Simulation summary

Q: What does HSE06 hybrid DFT give for Au on Ti's site in tetragonal SrTiO3 [I4/mcm] (charge -2, spin 1/2, about C1 symmetry, nucleus: Ti with 6 O at 1.82 to 2.07 Å, 3.9 Å from the atom with the most spin) (remark: not checked against measurements; this charge is never the stable one; some of the distortion may be the host's own)?
A: The quadrupole coupling eQVzz/h of ⁴⁷Ti is -23.2 MHz and the field-gradient asymmetry η is 0.59.

Task: estimate the HSE06 hybrid DFT result for an osmium atom occupying a titanium lattice site (OsTi) in rutile (TiO2) (charge 0, spin 1, about D2h symmetry, nucleus: Ti with 6 O at 1.91 to 2.00 Å, 3.59 Å from the atom with the most spin, mean of 4 alike) (remark: not checked against measurements).
Answer: quadrupole coupling eQVzz/h of ⁴⁷Ti -18.8 MHz and field-gradient asymmetry η 0.31